Calculations on Cs1 H1 N2 Si1 (C2/c) with r2SCAN meta-GGA yield a formation energy of -0.78 eV per atom.
With r2SCAN meta-GGA, we obtain for Cs1 F4 In1 (Cmcm) a formation energy of -2.93 eV per atom.
With r2SCAN meta-GGA, we obtain for As1 Pa3 Th1 (I4/mmm) a formation energy of -0.46 eV per atom.
Calculations on Ga1 S1 Zr1 (P4/nmm) with r2SCAN+rVV10 yield a formation energy of -1.27 eV per atom.